Computed values

Q: What does vdW-DF3-opt2 give for the (001) surface of YAu2 (I4/mmm) (8.9 Å film)?
A: The electronic DOS in a window of about ±0.2 eV centered on the Fermi energy is 0.801 states/eV per atom.

Task: estimate the MS-B86bl result for the ScHfCu(110) surface (I4mm) (11.1 Å film).
Answer: electronic DOS in a window of about ±0.2 eV centered on the Fermi energy 1.032 states/eV per atom

Q: What does DFT-HSE06 give for SrNiAl<sub>2</sub> (R3m)?
A: The electronic DOS in a window of about ±0.2 eV centered on the Fermi energy is 0.506 states/eV per atom and the Fermi-surface average of v<sub>F</sub> is 5.402 10⁵ m/s.

Q: What does DFT-HSE06 give for the (101) surface of VRu3Ge2 (P4/mmm) (11.3 Å film)?
A: The electronic DOS in a window of about ±0.2 eV centered on the Fermi energy is 0.267 states/eV per atom, the electron spin polarization in an energy window around E<sub>F</sub> is -13.25 % and the largest atomic spin magnetic moment is 0.874 Bohr magnetons.